Na4ZrCO6 [C2], +3% biaxial strain parallel to (010), zero out-of-plane strain / PBE / average nearest-neighbour interatomic distance 1.850 Å / minimum first-shell distance around Na 2.268 Å / distance from Na to its farthest first-shell neighbor 2.529 Å
SnSeTe, sheet / PBE / average nearest-neighbour interatomic distance 2.891 Å / vertical distance between the top and bottom atoms 4.031 Å / unit cell dimension a 3.749 Å / mean bond length between the Sn site and its 6 nearest neighbours 2.968 Å
PbHfO3 [R3m], +2% biaxial strain parallel to (0001), zero out-of-plane strain / PBE / average nearest-neighbour interatomic distance 2.140 Å / minimum first-shell distance around O 2.057 Å / distance from O to its farthest first-shell neighbor 2.202 Å
SnWO5 [Pmn2_1], lattice parameters set to TiWO5 values / PBEsol / average nearest-neighbour interatomic distance 1.858 Å / average distance from the Sn site to its first coordination shell 1.917 Å
NaMo6Se8 [R-3], +3% biaxial strain in the (10-10) plane, other dimensions held / PBEsol / average nearest-neighbour interatomic distance 2.563 Å / minimum first-shell distance around Se 2.500 Å / distance from Se to its farthest first-shell neighbor 2.917 Å
W2ReO9 [P-3m1], +2.4% biaxial strain in the (0001) plane, other dimensions held / PBEsol / average nearest-neighbour interatomic distance 1.915 Å / minimum first-shell distance around O 1.908 Å / distance from O to its farthest first-shell neighbor 1.950 Å
InAlN2 [P3m1], +2% strain along the [0001] axis, no transverse cell relaxation / PBE / average nearest-neighbour interatomic distance 1.982 Å / minimum first-shell distance around In 2.129 Å / distance from In to its farthest first-shell neighbor 2.234 Å
SrH4As2O8 [P-1], lattice parameters set to CaH4As2O8 values / PBE / average nearest-neighbour interatomic distance 1.364 Å / mean bond length between the Sr site and its 8 nearest neighbours 2.604 Å
HfCd2 [P6_3/mmc], +2% biaxial strain parallel to (0001), zero out-of-plane strain / PBEsol / average nearest-neighbour interatomic distance 2.919 Å / minimum first-shell distance around Cd 2.741 Å / distance from Cd to its farthest first-shell neighbor 3.289 Å
Hf3TiVN5 [Imm2], +2% strain along the [010] axis, no transverse cell relaxation / PBE (remark: doubtful) / average nearest-neighbour interatomic distance 2.193 Å / minimum first-shell distance around Hf 2.182 Å / distance from Hf to its farthest first-shell neighbor 2.264 Å
Ba2Zr2Pt3O8 [I4/mmm], lattice parameters set to Ba2Zr2Ni3O8 values / PBEsol / average nearest-neighbour interatomic distance 2.114 Å / mean bond length between the Pt site and its 4 nearest neighbours 1.947 Å
Sn2Si3 [Imm2], +1.5% shear, axes [100] and [001] / PBE / average nearest-neighbour interatomic distance 2.530 Å / minimum first-shell distance around Sn 2.593 Å / distance from Sn to its farthest first-shell neighbor 2.804 Å
TaC [F-43m], +6.75% shear strain between [001] and [110] / PBEsol / average nearest-neighbour interatomic distance 2.059 Å / minimum first-shell distance around C 2.059 Å / distance from C to its farthest first-shell neighbor 2.094 Å
TiPdAlAs [Pmn21], +1.6% uniaxial strain along [010], other dimensions held / PBE / average nearest-neighbour interatomic distance 2.558 Å / minimum first-shell distance around As 2.568 Å / distance from As to its farthest first-shell neighbor 2.870 Å
FeCo [R-3m], on the lattice of FePd / PBEsol / average nearest-neighbour interatomic distance 2.642 Å / mean bond length between the Co site and its 12 nearest neighbours 2.659 Å
BaCaRu2O6 [I-42m], on the lattice of SrCaRu2O6 / PBE / average nearest-neighbour interatomic distance 2.100 Å / mean bond length between the Ba site and its 8 nearest neighbours 2.706 Å
NbWMo2Se8 [P-6m2], +1.5% strain along the [1-100] axis, no transverse cell relaxation / r2SCAN+rVV10 / average nearest-neighbour interatomic distance 2.552 Å / minimum first-shell distance around Mo 2.541 Å / distance from Mo to its farthest first-shell neighbor 2.553 Å
Ba2ZrPbO6 [P4/mmm], lattice parameters set to Ba2ZrTiO6 values / PBEsol / average nearest-neighbour interatomic distance 2.192 Å / mean bond length between the Pb site and its 5 nearest neighbours 2.064 Å
Fe2CoNi [P4/mmm], +1% biaxial strain parallel to (100), zero out-of-plane strain / PBEsol / average nearest-neighbour interatomic distance 2.442 Å / minimum first-shell distance around Co 2.440 Å / distance from Co to its farthest first-shell neighbor 2.904 Å
Au6AsPO8 [P23], on the lattice of Ag6AsPO8 / r²SCAN / average nearest-neighbour interatomic distance 1.896 Å / mean bond length between the Au site and its 4 nearest neighbours 2.372 Å
CaMgAsBr [Pmm2], lattice parameters set to CaMgAsI values / PBE / average nearest-neighbour interatomic distance 2.746 Å / mean bond length between the Br site and its 4 nearest neighbours 3.106 Å
VSeTe, 2D slab, uniaxially strained in-plane by +3%, normal to a shortest lattice vector, remaining dimensions unchanged / PBEsol / average nearest-neighbour interatomic distance 2.548 Å / vertical distance between the top and bottom atoms 3.290 Å / minimum first-shell distance around V 2.471 Å / distance from V to its farthest first-shell neighbor 2.718 Å
InS, 2D slab, uniaxial strain of +4.5% parallel to the shortest primitive vector / PBEsol / average nearest-neighbour interatomic distance 2.515 Å / vertical distance between the top and bottom atoms 5.089 Å / minimum first-shell distance around S 2.515 Å / distance from S to its farthest first-shell neighbor 2.541 Å / transverse in-plane strain ε_trans -1.399 %
SnGe3 [P3m1], +1.5% biaxial strain parallel to (11-20), zero out-of-plane strain / r²SCAN / average nearest-neighbour interatomic distance 2.540 Å / minimum first-shell distance around Ge 2.501 Å / distance from Ge to its farthest first-shell neighbor 2.697 Å